DD-r2SCANH gives orthorhombic Lu<sub>2</sub>ZrTiO<sub>7</sub> (space group No. 74) a calculated band gap of 4.59 eV.

vdW-DF gives the (110) surface of NbMnRuIr (space group F-43m) (8.7 Å film) a calculated band gap of 0.00 eV.

OFR2 predicts that tetragonal Th<sub>2</sub>NBiS (space group No. 119) (remark: doubtful: the gap is so narrow that the bands may be crossed or inverted) has a calculated band gap of 0.09 eV.

r2SCAN+D3(BJ)-ATM predicts that the tetragonal Cs<sub>2</sub>IrClBr<sub>5</sub> (100) surface (space group No. 107) (7.4 Å thick film) has a calculated band gap of 0.17 eV.

DFT-HSE06 gives the trigonal CsCaSbCl<sub>6</sub> (11-20) surface (space group No. 149) (14.0 Å thick film) a calculated band gap of 4.24 eV.

DFT-HSE06 predicts that orthorhombic La<sub>5</sub>YIn<sub>6</sub> (space group No. 71) has a calculated band gap of 0.00 eV.

DFT-PBEsol predicts that the hexagonal Ca<sub>2</sub>Mg<sub>6</sub>Y (11-20) surface (space group No. 191) (13.6 Å thick film) has a calculated band gap of 0.00 eV.

DFT-HSE06 gives the tetragonal NiAg<sub>8</sub> (110) surface (space group No. 139) (12.0 Å thick film) a calculated band gap of 0.00 eV.

PBEsol+DMFT gives rhombohedral Co<sub>3</sub>NiO<sub>8</sub> (space group No. 166) a calculated band gap of 0.00 eV.

AM05 predicts that tetragonal Ni<sub>4</sub>ZnAl<sub>3</sub> (space group No. 123) has a calculated band gap of 0.00 eV.

DFT-PBEsol predicts that tetragonal La<sub>4</sub>YAu<sub>5</sub> (space group No. 123) has a calculated band gap of 0.00 eV.

HISS gives the rhombohedral Ta<sub>2</sub>RuNiSi<sub>2</sub> (11-20) surface (space group No. 160) (6.1 Å thick film) a calculated band gap of 0.00 eV.

HISS predicts that the hexagonal WNi<sub>2</sub> (10-10) surface (space group No. 191) (14.0 Å thick film) has a calculated band gap of 0.00 eV.

DFT (LDA) predicts that hexagonal YCo<sub>3</sub>Ir<sub>2</sub> (space group No. 191) has a calculated band gap of 0.00 eV.

HISS gives the trigonal LaCoPoO<sub>6</sub> (11-20) surface (space group No. 149) (10.4 Å thick film) a calculated band gap of 1.79 eV.

DFT-HSE06 predicts that SnPb5S3Te2Se (space group Cm) has a calculated band gap of 0.94 eV.

DFT-HSE06 gives the rhombohedral La<sub>2</sub>RuAlO<sub>6</sub> (11-20) surface (space group No. 148) (5.5 Å thick film) a calculated band gap of 2.82 eV.

evGW0@r2SCAN predicts that monoclinic SrCaAuP (space group No. 8) has a calculated band gap of 1.06 eV.

HSE12s gives the tetragonal Zr<sub>2</sub>TiNb<sub>2</sub>N<sub>5</sub> (110) surface (space group No. 107) (4.4 Å thick film) a calculated band gap of 0.00 eV.

DFT-HSE06 predicts that the hexagonal TiNiSi (10-10) surface (space group No. 189) (5.2 Å thick film) has a calculated band gap of 0.00 eV.

DFT-HSE06 gives rhombohedral Cs<sub>3</sub>K<sub>3</sub>Te<sub>2</sub>SSe<sub>3</sub> (space group No. 146) a calculated band gap of 1.74 eV.

DFT (LDA) gives the trigonal ordered Zr<sub>0.75</sub>Ti<sub>0.25</sub>As (11-20) surface (space group No. 156) (5.6 Å thick film) a calculated band gap of 0.00 eV.

HISS predicts that the tetragonal YGa<sub>6</sub> (101) surface (space group No. 125) (4.6 Å thick film) has a calculated band gap of 0.00 eV.

DFT-PBEsol gives orthorhombic Mg<sub>2</sub>ZnS<sub>2</sub>Te (space group No. 36) a calculated band gap of 2.46 eV.

HISS predicts that orthorhombic ErNiC<sub>2</sub> (space group No. 38) has a calculated band gap of 0.00 eV.

rVV10 gives rhombohedral BiGaSnTe (space group No. 160) a calculated band gap of 0.00 eV.

SCAN+rVV10 gives Hf2TiSiGe (space group Pmc21) a calculated band gap of 0.00 eV.

DFT-PBEsol gives a (100) slab of MoFePtNi (~7 Å thick, outermost Fe replaced by Cr) a calculated band gap of 0.00 eV.

DFT-HSE06 gives the hexagonal La<sub>2</sub>Rh<sub>3</sub>Ge (10-10) surface (space group No. 194) (4.9 Å thick film) a calculated band gap of 0.00 eV.

DFT-HSE06 gives orthorhombic Pd<sub>2</sub>Pt<sub>2</sub>SiGe (space group No. 74) a calculated band gap of 0.00 eV.

DFT (LDA) gives the tetragonal Sc<sub>5</sub>Ru<sub>4</sub>In (110) surface (space group No. 123) (4.5 Å thick film) a calculated band gap of 0.00 eV.

HISS gives the trigonal Nb<sub>4</sub>V<sub>2</sub>C<sub>3</sub> (10-10) surface (space group No. 157) (13.7 Å thick film) a calculated band gap of 0.00 eV.